Simulation summary

At the HSE06 on r2SCAN geometries level, an H atom (no metal; nearest O at 2.44 and 2.65 Å; H at 0.748 Å) at an O vacancy with two H 2.4 and 2.7 Å away (charge +1; as H2; the missing O was bonded to 1 In, 1 Ga and 1 Zn; the metals nearest to the vacant site are Ga at 2.0 Å, Zn at 2.0 Å, In at 2.9 Å, Ga at 3.1 Å and Ga at 3.2 Å) in amorphous phase of In-Ga-Zn-O with 1:2:1 cation stoichiometry (remark: not checked against measurements; a learned potential made the glass; this form is never the stable one in HSE06) shows a one-third of the trace of the ¹H hyperfine tensor of 39 MHz, a ¹H hyperfine coupling tensor principal component (smallest in magnitude) of 36.3 MHz, a ¹H A-tensor principal value (middle by absolute value) of 37.9 MHz and a ¹H HFCC (largest-magnitude principal component) of 42.8 MHz.

At the DFT-r2SCAN level, an H atom (neighbours Ga at 1.73 Å (which has 2 O), Zn at 1.78 Å (4 O), Zn at 2.24 Å (4 O); nearest O at 2.66 and 2.67 Å) at an O vacancy holding one H (charge 0; as H on metal; the missing O was bonded to 1 Ga and 2 Zn; nearest metals Zn at 1.6 Å, Zn at 1.8 Å, Ga at 2.2 Å, Zn at 3.3 Å and Ga at 3.3 Å) in reduced-density amorphous InGaZnO4 (ρ = 5.53 g cm⁻³) (remark: not checked against measurements; a learned potential made the glass; this form is never the stable one in HSE06) shows a one-third of the trace of the ¹H hyperfine tensor of 107 MHz, a ¹H hyperfine coupling tensor principal component (smallest in magnitude) of 102 MHz, a ¹H A-tensor principal value (middle by absolute value) of 103 MHz and a ¹H HFCC (largest-magnitude principal component) of 115 MHz.

According to DFT-r2SCAN, an H atom (neighbours Ga at 1.61 Å (which has 3 O), Zn at 1.86 Å (3 O); nearest O at 2.65 and 2.72 Å) at an O vacancy holding one H (charge 0; as H on metal; the missing O was bonded to 2 Ga and 1 Zn; nearest metals Ga at 1.7 Å, Zn at 1.9 Å, Ga at 2.3 Å, Zn at 3.0 Å and In at 3.4 Å) in amorphous In-Ga-Zn oxide (In:Ga:Zn = 2:1:2) (remark: not checked against measurements; a learned potential made the glass; it may ionize in a larger cell; this form is never the stable one in HSE06) has a one-third of the trace of the ¹H hyperfine tensor of 76.2 MHz, a ¹H hyperfine coupling tensor principal component (smallest in magnitude) of 71.0 MHz, a ¹H A-tensor principal value (middle by absolute value) of 72.6 MHz and a ¹H HFCC (largest-magnitude principal component) of 85.0 MHz.

At the HSE06 on r2SCAN geometries level, an H atom (neighbours Ga at 1.57 Å (which has 3 O); nearest O at 2.39 and 2.70 Å) at an O vacancy holding one H (charge 0; as H on metal; the missing O was bonded to 3 Ga; nearest metals Ga at 1.8 Å, Ga at 2.1 Å, Ga at 2.3 Å, Zn at 2.8 Å and Ga at 3.1 Å) in amorphous In-Ga-Zn oxide (In:Ga:Zn = 1:4:1) (remark: not checked against measurements; a learned potential made the glass; this form is never the stable one in HSE06) shows a one-third of the trace of the ¹H hyperfine tensor of 4.7 MHz, a ¹H hyperfine coupling tensor principal component (smallest in magnitude) of 3.2 MHz, a ¹H A-tensor principal value (middle by absolute value) of 3.3 MHz and a ¹H HFCC (largest-magnitude principal component) of 7.6 MHz.

At the LAK on r2SCAN geometries level, an H atom (neighbours Ga at 1.68 Å (which has 4 O), Zn at 1.76 Å (4 O); nearest O at 2.43 and 2.51 Å) at an O vacancy with one H 2.3 Å away (charge 0; as H on metal; the missing O was bonded to 3 Ga; the metals nearest to the vacant site are Ga at 1.8 Å, Ga at 2.0 Å, Ga at 2.2 Å, Ga at 3.1 Å and Zn at 3.4 Å) in amorphous Ga-Zn oxide (Ga:Zn = 5:1) (remark: not checked against measurements; a learned potential made the glass; this form is never the stable one in HSE06) shows a one-third of the trace of the ¹H hyperfine tensor of 52.3 MHz, a ¹H hyperfine coupling tensor principal component (smallest in magnitude) of 50.1 MHz, a ¹H A-tensor principal value (middle by absolute value) of 50.7 MHz and a ¹H HFCC (largest-magnitude principal component) of 56.0 MHz.

At the DFT-r2SCAN level, an H atom (neighbours Zn at 1.74 Å (which has 4 O), Zn at 1.80 Å (4 O); nearest O at 2.55 and 2.60 Å) at an O vacancy with one H 2.8 Å away (charge 0; as H on metal; the missing O was bonded to 1 In, 1 Ga and 2 Zn; the metals nearest to the vacant site are Ga at 2.0 Å, In at 2.0 Å, Zn at 2.2 Å, Zn at 2.5 Å and In at 3.6 Å) in amorphous In-Ga-Zn oxide (In:Ga:Zn = 3:2:1) (remark: not checked against measurements; a learned potential made the glass; it may ionize in a larger cell; this form is never the stable one in HSE06) shows a one-third of the trace of the ¹H hyperfine tensor of 110 MHz, a ¹H hyperfine coupling tensor principal component (smallest in magnitude) of 108 MHz, a ¹H A-tensor principal value (middle by absolute value) of 108 MHz and a ¹H HFCC (largest-magnitude principal component) of 113 MHz.